Calculated properties

[HSE06 ΔSCF] SiO2 on Si0.75Ge0.25(001) strained to Si, Si atom (bonded to 1 H at 1.66 Å, 3 Si at 2.32 to 2.33 Å and 1 Ge at 2.57 Å; bonded to the added H; 8.0 Å into the Si0.75Ge0.25 from the other interface) at interstitial H (charge -1; 8.9 Å into the Si0.75Ge0.25 from the interface) in a stack (remark: atoms' shifts narrowly missed their lab check; one small model of the interface; the alloy is an ordered stand-in; the frozen core made Si's shifts 12% too large in test molecules): ΔBE (Si 2p, same atom, with defect minus without) = -0.44 eV
[r²SCAN] HfSiO4 (I41/amd), N_O-P_Si, most stable configuration of each charge state (remark: the supercell may bias an open shell's anisotropy; not checked against measurements): linear strain dependence of the formation energy under in-plane biaxial tension on (001), defect charge +1, Fermi level pinned at the valence band edge = -36 meV/%, minimum ∂E_form/∂ε over orientations, uniaxial tension along [100] with lateral relaxation, charge state +1, Fermi level at Ev = -30 meV/%, max. dE_f/dε over orientations (uniaxial stress ∥ [100], tensile ε > 0, q = +1, EF = E_VBM) = -4 meV/%
[r2SCAN ΔSCF on r2SCAN+rVV10 geometries] bare Ta(110), C atom (in C2H5Zn; bonded to 2 H, C and Zn) of reacted ZnEt2 (split into C2H5Zn (on Ta) and C2H5 (on Ta)), coverage 0.81 per nm² (remark: not checked against measurements; other products may be lower): initial-state part of the C 1s shift (relative to C bonded to 2 H, C and Zn in gaseous ZnEt2, after adding the adsorbate-free surface's work function) = 0.62 eV
[r²SCAN] Ru substituting for Co at the coincidence interface of B20 CoSi(001) with Ti-terminated TiN(111), substituting on the most compressed Co site, one solute atom per 1.15 nm², matched at 6:15 surface cells, rotated by 0°, TiN strained by 1.5% and -2.4% (remark: not checked against measurements; an idealized interface, with no sites tried inside the TiN; r2SCAN probably overstates its magnetism; the host has moments that may be an artifact; the interface was relaxed in a higher electronic state): ΔE_seg from a substitutional site in bulk CoSi (negative = attractive) = 0.01 eV
[HSE06 ΔSCF on r2SCAN geometries] amorphous mixed oxide of indium, gallium and zinc in the atomic proportions 1:3:2, O atom (neighbours Ga at 1.85 Å (which has 4 O), Ga at 1.90 Å (4 O), Zn at 2.19 Å (5 O), Ga at 2.26 Å (5 O); 3.11 Å from the defect) at an O vacancy with one H 3.9 Å away (charge -1; as H on metal; the missing O was bonded to 1 Ga and 3 Zn; the metals nearest to the vacant site are Ga at 1.6 Å, Zn at 1.6 Å, Ga at 2.0 Å, Ga at 3.2 Å and Ga at 3.3 Å) (remark: not checked against measurements; a learned potential made the glass; it may ionize in a larger cell; metals trap two of the electrons, and in HSE06 such forms are almost never as stable as charge +1; without the cell's charged background, about 0.2 eV higher per unit of positive charge): O 1s core-level binding energy shift relative to the O average in the defect-free film = -0.05 eV
[PBEsol on HSE06 geometries] cubic GaP, Cr_Ga center, charge -2, spin 5/2, about Td symmetry, nucleus: Cr with 4 P at 2.40 Å, part of the defect and with the most spin (remark: not checked against measurements): eQV_zz/h at the ⁵³Cr nucleus = 0.00 MHz
[ωB97M-V/SMD//B3LYP-D4] the fourth transition state in the aqueous cleavage of the Si-N bond of Si(SiH3)2(NH2)-NHSiH3 (a cluster model of silicon-rich nitride) by HF2⁻, 3 further explicit waters, etchant at 1 mol/L, associative path; at this point: H transfer: WBI(Si–N_leaving) = 0.37, central Si atomic charge (IAO) = 1.20 e, charge of the departing N atom in the intrinsic atomic orbital basis = -0.92 e
[DD-PBE0 on HSE06 geometries] diamond (C), As_C-Mg_C, charge 0, spin 1/2, about C3v symmetry, nucleus: As with 3 C at 1.83 to 1.84 Å and 1 Mg at 2.19 Å, part of the defect and with the most spin (remark: the isotropic part lacks core polarization): ⁷⁵As isotropic hyperfine coupling constant a_iso = 2438 MHz, ⁷⁵As anisotropic hyperfine constant b (A∥ = a + 2b) = 103 MHz
[HSE] amorphous HfO2 on amorphous InGaZnO4, O atom (bonded to 3 Hf at 2.03 to 2.24 Å; 2.5 Å from the defect's centre; 3.3 Å into the amorphous HfO2 from the interface) at an O vacancy (charge 0; 1.9 Å into the amorphous HfO2 from the interface) in a stack (remark: one small model of the interface; includes a wider rearrangement of the stack; atoms move off their sites; the carrier is trapped on other atoms nearby): IAO partial charge on O in the ground state = -0.76 e
[DD-PBE0 on HSE06 geometries] m-HfO2, Sc_Hf-Si_Hf, charge 0, spin 1/2, about C1 symmetry, nucleus: Sc with 6 O at 2.05 to 2.27 Å, part of the defect, 3.04 Å from the atom with the most spin (remark: a lower, rearranged state exists): integrated spin magnetization in the atom's Voronoi volume = 0.002 electrons
[r2SCAN with semicore states] non-crystalline In-Ga oxide of metal composition In:Ga = 1:2, Ga atom (bonded to 4 O at 1.84 to 1.88 Å) (the higher in coupling of 2 such), pristine structure from quench run 8 (remark: such values missed their lab check; a learned potential made the glass): C_Q (e²qQ/h) of ⁷¹Ga = 7.6 MHz
[RPBE//rev-vdW-DF2] NH3 on acac-precovered Rh(211) (1.7 acac/nm²), 1.78 nm² cell, acac: acetylacetonate (remark: the same calculation in rev-vdW-DF2 missed its lab check on clean surfaces; the clean surface's cell may differ in width): change in E_ads with respect to the pristine surface (positive = less strongly bound) = -0.09 eV